Calculated properties

A surface O atom (bonded to H and 3 Y; 0.5 Å below the adsorbate-free surface's top heavy atom) beside reacted HCOOH (split into CHO2 (on Y) and H (on O)) on bixbyite-phase Y2O3 (111) surface after fluorination (3.1 × 10¹⁴ bridging F atoms/cm²) (surface concentration Γ = 0.52 nm⁻²) was studied in PBEsol ΔSCF on r2SCAN+rVV10 geometries (remark: its lab check passed, but had no case like this; other products may be lower), where its EB(O 1s) (adsorbate-free surface E_vac = 0, calibrated to one experimental line) equals 536.71 eV and its EB(O 1s) − EB(substrate O 1s) equals 2.49 eV.
Within DFT (r2SCAN), wurtzite Al0.67Sc0.33N with Zn on 2.08% of the cation sites and Ti on 2.08% of the cation sites (stress-free, one quasi-random Al30Sc16TiZnN48 cell, lowest unconstrained path found for polarization reversal in 48 formula units) (remark: not checked against measurements) is found to have an energy barrier to polarisation reversal, ΔEb of 74.0 meV per formula unit.
Within ωB97M-V//ωB97X-D3(BJ), the reaction Mn(NH2)(CO)3(g) + e⁻ → Mn(NH2)(CO)2⁺(g) + CO(g) + 2e⁻ (remark: not checked against measurements; unsure, as CCSD(T) disagrees) is found to have a reaction threshold energy from thermochemistry at 0 K of 7.22 eV.
Within HSE06 on r2SCAN geometries, an O atom (bonded to 3 Ga; to 1 In and 2 Ga without the defect; 2.32 Å from the defect) at an O vacancy holding two H (charge 0; as two H on metals; the missing O was bonded to 1 In, 1 Ga and 2 Zn; nearest metals Zn at 1.9 Å, Zn at 2.0 Å, In at 2.2 Å, Ga at 2.3 Å and Ga at 3.6 Å) in a-In–Ga–Zn–O with cation ratio In:Ga:Zn = 1:4:1 (remark: such values missed their lab check; a learned potential made the glass; includes a lasting rearrangement of the glass) is found to have an electric quadrupole coupling constant C_Q of the O-17 nucleus of 4.13 MHz.
A pair made of interstitial O and a Si-on-C antisite defect in 4H-carborundum (4H polytype, charge -1, spin 1/2, on the hexagonal site of C, about Cs symmetry, nucleus: Si with 1 O at 1.82 Å and 4 Si at 2.15 to 2.24 Å, part of the defect and with the most spin) was studied in r2SCAN on HSE06 geometries (remark: this charge is never the stable one), where its Voronoi atomic spin population ρ equals 0.203 electrons.
Within DLPNO-CCSD(T)/CBS//B3LYP-D4 plus ωB97M-V/SMD solvation, the reaction in which HF2⁻ cleaves the B–O bond of the borosilicate glass model fragment B(OH)2-OSi(OH)3 in an aqueous medium (2 added explicit waters, c(etchant) = 1 mol/L, along the associative path) (remark: this method missed its lab check) is found to have a ΔG‡ at 25 °C (maximum rise in G from the reactants or any prior minimum) of 55.3 kJ mol⁻¹ and a log10 of the per-bond transition state theory rate in s⁻¹ at 25 °C in 1 M etchant of 3.1.
Interstitial N paired with Mn substituting for Mo in Mo (molybdenum) (space group Im-3m) (separated by 1.85 Å, 4 host atoms adjacent to both, 5 Mo around N, 108-site supercell) was studied in DFT (r2SCAN) (remark: not checked against measurements; the functionals find different magnetic states; this functional magnetizes the host in some of these cells, perhaps spuriously; the interaction reaches far, so further shells and periodic images may matter), where its E_bind (> 0 attractive, < 0 repulsive) equals 0.776 eV.
Within PBEsol on HSE06 geometries, a pair made of interstitial H and Y at the Hf position in polar orthorhombic hafnium(IV) oxide (space group Pca2_1) (charge -1, spin 1/2, about C1 symmetry, nucleus: O with 4 Hf at 2.10 to 2.27 Å and 1 H at 2.29 Å, 2.29 Å from the atom with the most spin) (remark: this charge is never the stable one; the electron may be partly the host's own) is found to have an isotropic ¹⁷O hyperfine constant A_iso of -21.4 MHz, a ¹⁷O dipolar hyperfine coupling T (A∥ = a_iso + 2T) of -6.08 MHz, a CQ(¹⁷O) of -1.32 MHz and a Voronoi atomic spin population ρ of 0.040 electrons.